Simulation summary

DFT (r2SCAN) run on BaAu9Zn3 (C2/m) finished: unscreened plasma energy of free electrons = 5.21 eV, least unscreened plasma energy over polarisations = 4.93 eV, plasmonic quality −ε1/ε2 at 633 nm = 1.1, sunlight absorbed by an opaque piece = 28 %, daylight through a 10 nm film = 30 %, width of hyperbolic range = 0.00 eV
DFT (r2SCAN) run on hexagonal Zr-Al-Sn compound Zr5AlSn3 (P63/mcm) finished: unscreened plasma energy of free electrons = 2.77 eV, least unscreened plasma energy over polarisations = 1.94 eV, lowest plasmon = 16.75 eV, sunlight absorbed by an opaque piece = 48 %, daylight through a 10 nm film = 25 %, width of hyperbolic range = 0.00 eV
DFT (r2SCAN) run on tetragonal Ca2Pt7AlSi3 (calcium platinum aluminum silicide) (I-4m2) finished: unscreened plasma energy of free electrons = 3.26 eV, least unscreened plasma energy over polarisations = 1.66 eV, lowest plasmon = 16.10 eV, plasmonic quality −ε1/ε2 at 633 nm = 0.04, sunlight absorbed by an opaque piece = 42 %, daylight through a 10 nm film = 20 %
DFT (r2SCAN) run on tetragonal SrCoRuAs2 (strontium cobalt ruthenium arsenide) (I-4m2) finished: unscreened plasma energy of free electrons = 3.23 eV, least unscreened plasma energy over polarisations = 2.27 eV, lowest plasmon = 15.58 eV, sunlight absorbed by an opaque piece = 51 %, daylight through a 10 nm film = 31 %, width of hyperbolic range = 0.00 eV
r²SCAN+rVV10 run on monoclinic Sr3Y4S8 (strontium yttrium sulfide) (C2/m) finished: unscreened plasma energy of free electrons = 3.36 eV, least unscreened plasma energy over polarisations = 3.08 eV, lowest plasmon = 1.61 eV, width of clear window above plasmon = 2.11 eV, sunlight absorbed by an opaque piece = 67 %, daylight through a 10 nm film = 93 %
DFT (r2SCAN) run on tetragonal La2Ni4Ge3Sb (P-4m2) finished: unscreened plasma energy of free electrons = 4.09 eV, least unscreened plasma energy over polarisations = 3.01 eV, lowest plasmon = 14.98 eV, sunlight absorbed by an opaque piece = 46 %, daylight through a 10 nm film = 34 %, width of hyperbolic range = 0.00 eV
DFT (r2SCAN) run on rhombohedral Zr-Ta-W compound Zr2Ta3W (R-3m) finished: unscreened plasma energy of free electrons = 3.86 eV, lowest plasmon = 19.28 eV, sunlight absorbed by an opaque piece = 39 %, daylight through a 10 nm film = 15 %, width of hyperbolic range = 0.00 eV, mean interband ε2 from 800 to 2500 nm = 44
DFT (r2SCAN) run on orthorhombic Y-Ni-Ir compound Y2NiIr2 (Immm) finished: unscreened plasma energy of free electrons = 3.41 eV, least unscreened plasma energy over polarisations = 2.73 eV, lowest plasmon = 13.46 eV, plasmonic quality −ε1/ε2 at 633 nm = 0.06, sunlight absorbed by an opaque piece = 43 %, daylight through a 10 nm film = 25 %
DFT (r2SCAN) run on tetragonal Sc10Ge4N3 (I4/mmm) finished: unscreened plasma energy of free electrons = 2.73 eV, least unscreened plasma energy over polarisations = 1.96 eV, lowest plasmon = 15.38 eV, sunlight absorbed by an opaque piece = 53 %, daylight through a 10 nm film = 37 %, width of hyperbolic range = 0.00 eV
DFT (r2SCAN) run on trigonal V-Mn-Fe compound V4Mn2Fe3 (P-3m1) finished: unscreened plasma energy of free electrons = 3.20 eV, least unscreened plasma energy over polarisations = 2.75 eV, lowest plasmon = 16.03 eV, sunlight absorbed by an opaque piece = 42 %, daylight through a 10 nm film = 22 %, width of hyperbolic range = 0.00 eV
DFT (r2SCAN) run on La2Au4SnGe3 (P-4m2) finished: unscreened plasma energy of free electrons = 4.00 eV, least unscreened plasma energy over polarisations = 3.20 eV, lowest plasmon = 12.67 eV, sunlight absorbed by an opaque piece = 42 %, daylight through a 10 nm film = 23 %, width of hyperbolic range = 0.00 eV
DFT (r2SCAN) run on tetragonal Ca-Rh-Sn compound CaRh4Sn6 (I-42m) finished: unscreened plasma energy of free electrons = 2.93 eV, least unscreened plasma energy over polarisations = 2.04 eV, lowest plasmon = 14.46 eV, sunlight absorbed by an opaque piece = 52 %, daylight through a 10 nm film = 19 %, width of hyperbolic range = 0.00 eV
DFT (r2SCAN) run on rhombohedral Zr2AsP (R3m) finished: unscreened plasma energy of free electrons = 1.58 eV, least unscreened plasma energy over polarisations = 1.07 eV, lowest plasmon = 18.69 eV, sunlight absorbed by an opaque piece = 47 %, daylight through a 10 nm film = 24 %, width of hyperbolic range = 0.00 eV
DFT (r2SCAN) run on tetragonal LaNi2B2C (I4/mmm) finished: unscreened plasma energy of free electrons = 4.57 eV, least unscreened plasma energy over polarisations = 3.81 eV, lowest plasmon = 13.89 eV, sunlight absorbed by an opaque piece = 47 %, daylight through a 10 nm film = 19 %, width of hyperbolic range = 0.23 eV
DFT (r2SCAN) run on hexagonal Tm-Pt compound Tm5Pt3 (P63/mcm) finished: unscreened plasma energy of free electrons = 2.74 eV, least unscreened plasma energy over polarisations = 2.26 eV, lowest plasmon = 13.38 eV, plasmonic quality −ε1/ε2 at 633 nm = 0.22, sunlight absorbed by an opaque piece = 41 %, daylight through a 10 nm film = 26 %
DFT (r2SCAN) run on tetragonal Ni-Ru-Al compound Ni9RuAl2 (P4/mmm) finished: unscreened plasma energy of free electrons = 4.36 eV, least unscreened plasma energy over polarisations = 4.07 eV, lowest plasmon = 15.38 eV, plasmonic quality −ε1/ε2 at 633 nm = 0.49, sunlight absorbed by an opaque piece = 33 %, daylight through a 10 nm film = 17 %
r²SCAN+rVV10 run on tetragonal SrLa2AlO (strontium lanthanum aluminum oxide) (P4/mmm) finished: unscreened plasma energy of free electrons = 3.07 eV, least unscreened plasma energy over polarisations = 2.58 eV, lowest plasmon = 11.91 eV, plasmonic quality −ε1/ε2 at 633 nm = 0.35, sunlight absorbed by an opaque piece = 44 %, daylight through a 10 nm film = 32 %
DFT (r2SCAN) run on hexagonal Mg-Zn-Sn compound Mg2Zn3Sn (P63/mmc) finished: unscreened plasma energy of free electrons = 5.88 eV, least unscreened plasma energy over polarisations = 4.71 eV, lowest plasmon = 12.21 eV, plasmonic quality −ε1/ε2 at 633 nm = 0.52, sunlight absorbed by an opaque piece = 30 %, daylight through a 10 nm film = 13 %
DFT (r2SCAN) run on A15 V3Ga (Pm-3n) finished: unscreened plasma energy of free electrons = 2.33 eV, lowest plasmon = 19.09 eV, sunlight absorbed by an opaque piece = 41 %, daylight through a 10 nm film = 15 %, mean interband ε2 from 800 to 2500 nm = 44
DFT (r2SCAN) run on orthorhombic Ag-Zn-In compound AgZn6In (Pmm2) finished: unscreened plasma energy of free electrons = 7.83 eV, least unscreened plasma energy over polarisations = 6.99 eV, lowest plasmon = 11.67 eV, plasmonic quality −ε1/ε2 at 633 nm = 0.97, sunlight absorbed by an opaque piece = 18 %, daylight through a 10 nm film = 9 %
DFT (r2SCAN) run on monoclinic Cu-Al compound Cu2Al5 (C2/c) finished: unscreened plasma energy of free electrons = 5.67 eV, least unscreened plasma energy over polarisations = 4.75 eV, lowest plasmon = 15.67 eV, plasmonic quality −ε1/ε2 at 633 nm = 0.52, sunlight absorbed by an opaque piece = 24 %, daylight through a 10 nm film = 9 %
DFT (r2SCAN) run on orthorhombic BaSrPdSi3 (barium strontium palladium silicide) (Fmmm) finished: unscreened plasma energy of free electrons = 2.93 eV, least unscreened plasma energy over polarisations = 1.60 eV, lowest plasmon = 11.90 eV, sunlight absorbed by an opaque piece = 57 %, daylight through a 10 nm film = 50 %, width of hyperbolic range = 0.00 eV
r²SCAN+rVV10 run on tetragonal In-Sn-Bi compound In2Sn2Bi (I4/mmm) finished: unscreened plasma energy of free electrons = 8.22 eV, least unscreened plasma energy over polarisations = 6.85 eV, lowest plasmon = 12.17 eV, plasmonic quality −ε1/ε2 at 633 nm = 0.91, sunlight absorbed by an opaque piece = 16 %, daylight through a 10 nm film = 9 %
DFT (r2SCAN) run on tetragonal Sr-La-In compound SrLa2In9 (P4/mmm) finished: unscreened plasma energy of free electrons = 5.43 eV, least unscreened plasma energy over polarisations = 5.35 eV, lowest plasmon = 11.63 eV, plasmonic quality −ε1/ε2 at 633 nm = 1.1, sunlight absorbed by an opaque piece = 25 %, daylight through a 10 nm film = 23 %
DFT (r2SCAN) run on hexagonal Ta-Mn-Al compound Ta2Mn3Al (P63/mmc) finished: unscreened plasma energy of free electrons = 1.92 eV, lowest plasmon = 19.98 eV, sunlight absorbed by an opaque piece = 41 %, daylight through a 10 nm film = 18 %, mean interband ε2 from 800 to 2500 nm = 47
DFT (r2SCAN) run on orthorhombic Y2B3C (Pmm2) finished: unscreened plasma energy of free electrons = 4.83 eV, least unscreened plasma energy over polarisations = 4.37 eV, lowest plasmon = 18.58 eV, sunlight absorbed by an opaque piece = 53 %, daylight through a 10 nm film = 39 %, width of hyperbolic range = 0.00 eV
DFT (r2SCAN) run on SrCu3Al5 (Cmcm) finished: unscreened plasma energy of free electrons = 4.43 eV, least unscreened plasma energy over polarisations = 3.72 eV, lowest plasmon = 13.84 eV, plasmonic quality −ε1/ε2 at 633 nm = 0.04, sunlight absorbed by an opaque piece = 36 %, daylight through a 10 nm film = 17 %
r²SCAN+rVV10 run on tetragonal Sr-Pt-Bi compound Sr4Pt3Bi8 (P-4m2) finished: unscreened plasma energy of free electrons = 4.76 eV, least unscreened plasma energy over polarisations = 1.20 eV, lowest plasmon = 12.26 eV, plasmonic quality −ε1/ε2 at 633 nm = 1.3, sunlight absorbed by an opaque piece = 35 %, daylight through a 10 nm film = 54 %
DFT (r2SCAN) run on CaNi4Si2 (P42/mnm) finished: unscreened plasma energy of free electrons = 3.64 eV, least unscreened plasma energy over polarisations = 2.61 eV, lowest plasmon = 16.77 eV, plasmonic quality −ε1/ε2 at 633 nm = 0.38, sunlight absorbed by an opaque piece = 38 %, daylight through a 10 nm film = 28 %
DFT (r2SCAN) run on orthorhombic Y-Ni-Sn compound Y4NiSn8 (Pmm2) finished: unscreened plasma energy of free electrons = 3.78 eV, least unscreened plasma energy over polarisations = 2.07 eV, lowest plasmon = 13.98 eV, plasmonic quality −ε1/ε2 at 633 nm = 0.06, sunlight absorbed by an opaque piece = 41 %, daylight through a 10 nm film = 24 %
DFT (r2SCAN) run on tetragonal ThRh2Ge2 (thorium rhodium germanide) (I4/mmm) finished: unscreened plasma energy of free electrons = 3.79 eV, least unscreened plasma energy over polarisations = 3.19 eV, lowest plasmon = 15.75 eV, sunlight absorbed by an opaque piece = 47 %, daylight through a 10 nm film = 30 %, width of hyperbolic range = 0.00 eV
DFT (r2SCAN) run on monoclinic Sc6Se2S3 (C2/m) finished: unscreened plasma energy of free electrons = 2.54 eV, least unscreened plasma energy over polarisations = 1.93 eV, lowest plasmon = 18.76 eV, plasmonic quality −ε1/ε2 at 633 nm = 0.53, sunlight absorbed by an opaque piece = 41 %, daylight through a 10 nm film = 41 %